First-principles data

Task: estimate the HSE06 ΔSCF on r²SCAN+rVV10 geometries result for a surface Zn atom (bonded to H and 3 O; 1.1 Å below the adsorbate-free surface's top heavy atom) beside intact adsorbed SiH4 on hydroxylated (0001) surface of wurtzite ZnO with 5.6 bridging OH groups per nm² (surface coverage 0.92 nm⁻²) (remark: its lab check passed, but had no case like this; the slab has an unscreened polarization field; the slab's own field lowers the top's lines by roughly 0.2 eV against the substrate's; its calibration, in a metal, may not carry over; at best metastable, as a reacted form is lower; a bond of the surface opens).
Answer: Zn 2p3/2 BE (vs. E$_{vac}$ of the adsorbate-free surface, one-point calibration to experiment) 1024.29 eV

Q: What does r²SCAN ΔSCF give for a Ga atom (neighbours O at 1.82, 1.91, 1.91, 1.95 and 1.96 Å; nearest metal Ga at 2.87 Å) in amorphous In-Ga-O with In:Ga = 1:5 (melt-quench model no. 5, without defects) (remark: not checked against measurements; a learned potential made the glass)?
A: The ΔBE(Ga 2p) relative to the Ga mean in the defect-free film is -0.40 eV.

Task: estimate the r²SCAN+rVV10 result for a single Mg adatom at a close-packed step on the Cu(100) surface.
Answer: total-energy difference, adatom at the base of the step minus adatom on the terrace -0.480 eV

Q: What does ωB97M-V//ωB97X-D3(BJ) give for the gas-phase protolysis Mo((CH3)3CN)2Cl2 + N2H4 → Mo((CH3)3CN)2(NH2NH)Cl + HCl?
A: The Eckart transmission coefficient for the highest-energy transition state at 100 °C is 1, the Eckart transmission coefficient for the highest-energy transition state at 200 °C is 1, the Eckart transmission coefficient for the highest-energy transition state at 300 °C is 1 and the Eckart transmission coefficient for the highest-energy transition state at 400 °C is 1.

Q: What does r²SCAN give for the nitrogen vacancy with an added fluorine atom near the interface of SiO$_{2}$ deposited on GaN(1$\bar{1}$00) (in the GaN, 0.5 Å away from interface 1) (remark: one site in one model; the defect moves or rebonds away from this site; includes a wider rearrangement of the stack; not checked against measurements)?
A: The F binding energy E$_{b}$ (free-atom reference, E$_{F}$ at the GaN VBM, positive = bound) is 3.29 eV.

Q: What does RPBE on r²SCAN+rVV10 geometries give for a shorted capacitor of polar (Pca21) ZrO2 (001) between Ru(0001) electrodes (8 cation planes thick, hcp Ru strained to fit the film, abrupt single-domain model, polarization counted from cubic fluorite) (remark: not checked against measurements; the electrode is strained by up to 5.5%)?
A: The out-of-plane electric field E$_{z}$ inside the film (negative if antiparallel to P) is 2.6 MV/cm.

Task: estimate the r²SCAN+rVV10 result for an O atom (in GeH3O3; bonded to H and O; accepting an H bond from O, donating an H bond to O) of the adsorbed product of the step O-GeH3* + O3 → O-GeH2(OOOH)* (earlier: Ge2H6 binds at O-H and loses GeH3 as GeH4; GeH3 = germyl) on OH-terminated α-cristobalite SiO$_{2}$(101) bearing 4.9 single Si–OH groups per square nanometer (surface coverage 0.61 nm⁻²) (remark: the product may have lower forms).
Answer: bond length d(O-H) 0.98 Å, d(O–O) 1.43 Å, H···A hydrogen-bond length (accepted from O) 1.88 Å, H-to-acceptor separation in the H bond donated to oxygen 1.94 Å and height relative to the topmost heavy atom of the surface before adsorption 1.4 Å

Q: What does HSE06 give for the B$_\text{Si}$–C$_\text{N}$ complex in beta-Si$_{3}$N$_{4}$ in P6$_{3}$/m, no. 176 (N site surrounded by 3 Si atoms averaging 1.73 Å away, m$_{tot}$(q = +1) = 1 μB, m$_{tot}$(q = 0) = 0 μB) (remark: from an extrapolated curve; such values missed their lab check)?
A: The ΔE$_{rel}$ at q = +1, initial geometry q = 0 is 1.82 eV and the Huang–Rhys S of the final charge state +1 after a vertical transition at the geometry of charge state 0 is 34.

Task: estimate the GGA-PBEsol result for Gd- and F-doped o-HfO$_{2}$ (Pca2₁), Gd on 6.25% of cation sites and F on 3.12% of anion sites (stress-free boundary conditions, one quasirandom Hf$_{30}$Gd$_{2}$O$_{62}$F$_{2}$ simulation cell, whole-cell polarization switching that swaps polar and spacer layers) (remark: not checked against measurements).
Answer: E$_{reversed}$ − E$_{initial}$ (dopants fixed in place) 31.3 meV per formula unit and ½ΔP on switching, c-axis component 50.7 μC cm⁻²

Task: estimate the r²SCAN ΔSCF on r²SCAN+rVV10 geometries result for an O atom (in C2H3O2; bonded to C, and to Ti of the surface; one of 2 alike) of reacted acetic acid (split into C2H3O2 (on Ti) and H (on O)) on bare (110) surface of rutile TiO$_{2}$ (surface coverage 0.87 nm⁻²) (remark: not checked against measurements; other products may be lower).
Answer: O 1s binding energy shift relative to O bonded to C in gas-phase AcOH -0.30 eV, initial-state contribution to the oxygen 1s chemical shift from oxygen bonded to carbon in AcOH vapour 2.01 eV and final-state contribution to the O 1s core-level shift relative to O bonded to C in gas-phase AcOH -2.31 eV

Q: What does LAK on r²SCAN geometries give for an In atom (bonded to 6 O; to 5 O without the defect; 3.68 Å from the defect) at an O vacancy holding one H (charge -1; as H on metal; the missing O was bonded to 3 In and 1 Ga; nearest metals Ga at 1.7 Å, In at 1.9 Å, In at 2.4 Å, In at 2.5 Å and In at 3.6 Å) in amorphous In-Ga-O with In:Ga = 3:1 (remark: such values missed their lab check, which had only other elements; a learned potential made the glass; it may ionize in a larger cell; metals trap two of the electrons, and in HSE06 such forms are almost never as stable as charge +1)?
A: The indium-115 quadrupolar coupling C_Q is 278 MHz.

Task: estimate the HSEsol result for the Si$_\text{Al}$–V$_\text{La}$ complex in rhombohedral LaAlO$_{3}$ in R$\bar{3}$c, no. 167 (minimum-energy configuration at every charge state) (remark: its two charges lie on unlike sites or axes; not checked against measurements).
Answer: transition level ε(-/2-) measured from the VBM 0.61 eV

Q: What does r²SCAN+rVV10 give for the reaction Te-O + NH3 → Te-NH2 + H-O of one molecule with one Te-O bond in amorphous phase of TeO$_{2}$ (breaking one 1.95 Å bond, chosen for its low saddle-point energy, between an attacked Te with 4 O ligands and a leaving O linking 2 Te at an angle of 134°) (remark: barely checked against measurements; a learned potential made the glass; probably about 0.2 eV too low, to judge by coupled cluster on molecules; leaves out any barrier to the bond's final parting)?
A: The energy of the transition state with respect to the separated reactants (free molecule and glass) is 0.61 eV and the activation energy E$_{a}$ from the lowest-energy pre-reaction state at the bond is 0.57 eV.

Q: What does PBEsol on HSE06 geometries give for the N$_\text{O}$–Zn$_\text{Sn}$ complex in rutile SnO$_{2}$ in P4$_{2}$/mnm, no. 136 (charge -2, spin 1/2, about C2v symmetry, nucleus: Sn with 5 O at 2.07 to 2.10 Å and 1 N at 2.08 Å, 2.08 Å from the atom with the most spin, mean of 2 alike)?
A: The spin density integrated over the atom's Voronoi cell is -0.004 electrons.

Task: estimate the LDA on r²SCAN+rVV10 geometries result for a free-standing (-111) film of 6 cation layers cut from monoclinic (P21/c) ZrO2 (bare, doped with 2 Dy for Zr and 1 O vacancy per 44 Å² cell, dopants in the outermost cation layer) (remark: not checked against measurements).
Answer: incorporation energy per Dy dopant from C-type Dy$_{2}$O$_{3}$, with monoclinic ZrO$_{2}$ as by-product -0.345 eV per Dy and E$_{vac}$ offset change vs. undoped film (dopant-side face − far face) -0.94 eV

Q: What does RPBE//rev-vdW-DF2 give for the reaction Mo(cyclo[CCHCHCHCHCH])(C6H6)* → Mo(C6H6)* + cyclo[CCHCHCHCHCH]* on Mo/Si-terminated tetragonal MoSi2(110)?
A: The transition-state energy relative to the adsorbed reactant is 0.69 eV.

Q: What does r²SCAN ΔSCF on r²SCAN+rVV10 geometries give for a Ti atom (in Cl3Ti; bonded to 3 Cl, and to 2 O of the surface) of the adsorbed product of the step O-H* + TiCl4 → O-TiCl3* + HCl on hydroxylated monoclinic ZrO2(-111), with 4.5 bridging OH per nm² (coverage 0.75 per nm²) (remark: its lab check passed, but had no case like this; its calibration, in a metal, may not carry over; the product may have lower forms; less sure, as electrons probably drifted into a level that the hole pulls down; less sure for a transition metal in a compound)?
A: The Ti 2p3/2 BE (vs. E$_{vac}$ of the adsorbate-free surface, one-point calibration to experiment) is 462.10 eV.

Q: What does ωB97M-V/C-PCM//B3LYP-D4 give for hydrolytic cleavage of the tungsten–oxygen bond of the WO$_{3}$ model compound WO$_{2}$(OH)-OWO$_{2}$OH by H$_{3}$O⁺ in aqueous acid (3 more waters included explicitly, 1 mol dm⁻³ etchant, proceeds by hydrolysis) (remark: this method missed its lab check; includes the metal's uptake of water; the metal may hold too few waters; forms with a further bridge, which can be much lower, were left out)?
A: The complexation free energy at 25 °C (reactant complex minus separated reactants) is -52.8 kJ mol⁻¹, the transition-state Gibbs energy with respect to the separated reactants (W–O scission, 25 °C) is 7.4 kJ mol⁻¹ and the ΔG of the product complex vs. separated reactants (25 °C) is -13.1 kJ mol⁻¹.

Q: What does harmonic transition-state theory on optB88-vdW//rev-vdW-DF2 give for the reaction CF$_{3}$C(O)$_{2}$CHC(CF$_{3}$)O* → hfac* + O* on Ir(100) (hfac: hexafluoroacetylacetonate) (remark: the same calculation in rev-vdW-DF2 missed its lab check on barriers)?
A: The log10 of the rate constant of the forward reaction in s⁻¹ at 200 °C is 9.5, the log10 of the rate constant of the forward reaction in s⁻¹ at 300 °C is 10.0, the log10 of the rate constant of the forward reaction in s⁻¹ at 400 °C is 10.4 and the log10(k$_{rev}$/s⁻¹) at 300 °C, per site at unit coverages is 3.7.

Q: What does r²SCAN give for an O atom (bonded to 3 In and 1 Ga; 2.46 Å from the defect) at an O vacancy holding one H (charge -1; as H on metal; the missing O was bonded to 1 In and 2 Ga; nearest metals Ga at 1.6 Å, Ga at 1.6 Å, In at 2.3 Å, In at 3.4 Å and Ga at 3.6 Å) in amorphous In-Ga-O with In:Ga = 1:1 (remark: not checked against measurements; a learned potential made the glass; metals trap two of the electrons, and in HSE06 such forms are almost never as stable as charge +1; without the cell's charged background, about 0.2 eV higher per unit of positive charge; with the core hole its sign may differ)?
A: The O 1s BE shift (initial state only) vs. mean O BE of the defect-free film is -0.20 eV and the initial-state O 1s core-level binding energy shift relative to the same atom in the defect-free structure is -0.39 eV.

Task: estimate the r²SCAN-D4//ωB97X-D3(BJ) result for the reactant complex of the gas-phase protolysis Ta(CH3)3Cl2 + CH3C(O)OH → Ta(CH3C(O)O)(CH3)3Cl + HCl (singlet) (remark: not checked against measurements).
Answer: H$_{rel}$ (298 K, separated reactants as zero) -42.0 kJ mol⁻¹

Q: What does rev-vdW-DF2 give for Ni(C$_{7}$H$_{18}$P$_{2}$)$_{2}$ (solid, SMILES for C$_{7}$H$_{18}$P$_{2}$: CP(C)CCCP(C)C) (molecular crystal, space group C2/c, Z = 2 in the primitive cell) (remark: this method missed its lab check on differences between like compounds; this functional's sublimation energies depend on the pseudopotentials)?
A: The vibrationless sublimation energy Δ$_{sub}$E at 0 K is 117.8 kJ mol⁻¹, the sublimation enthalpy at 298 K, estimated as the static lattice energy magnitude minus 2RT is 112.8 kJ mol⁻¹, the static sublimation energy without molecular relaxation is 124.6 kJ mol⁻¹ and the negative of the monomer deformation energy in the crystal (−E$_{def}$) is -6.8 kJ mol⁻¹.

Q: What does DD-PBE0 on HSE06 geometries give for Pt$_\text{Mg}$ in B1 MgO (charge +1, spin 1/2, about D4h symmetry, nucleus: O with 5 Mg at 2.02 to 2.11 Å and 1 Pt at 2.26 Å, 2.26 Å from the atom with the most spin, mean of 2 alike)?
A: The isotropic hyperfine interaction with the oxygen-17 nucleus is -102 MHz, the ¹⁷O anisotropic HFCC A$_{aniso}$ (A∥ = A$_{iso}$ + 2A_aniso) is -26.7 MHz, the nuclear quadrupole coupling constant of ¹⁷O is -2.84 MHz and the spin density integrated over the atom's Voronoi cell is 0.156 electrons.

Task: estimate the LDA result for Sc-V co-doped m-HfO$_{2}$ (P21/c), 3.12 cat% Sc and 3.12 cat% V (stress-free, Hf$_{30}$ScVO$_{64}$ SQS supercell, one configuration) (remark: not checked against measurements).
Answer: mean electronic dielectric constant 5.18